DFT results

Q: What does AM05 give for calcium incorporated on the zirconium sublattice in Zr₄Co₇Ge₆ in Im-3m (1 in 8) (remark: doubtful: the average over energy may be far from the value at the Fermi level itself, and can even change the other way)?
A: The DOS within ~0.4 eV of E_F is 0.506 states/eV per atom.